DFT results

r2SCAN+rVV10 run on Sr6Mg2As2Te5 [R-3m] finished: density = 4.60 g/cm3, E_hull (compound itself excluded from the hull) = 18 meV/atom, cohesive energy of the solid = 3.99 eV atom⁻¹
DFT-r2SCAN run on Sc4Ir3Tl2 [I4/mmm] finished: density = 11.04 g/cm3, E_hull (compound itself excluded from the hull) = 47 meV/atom, cohesive energy of the solid = 5.41 eV atom⁻¹, D(E_F) = 0.34 per eV per atom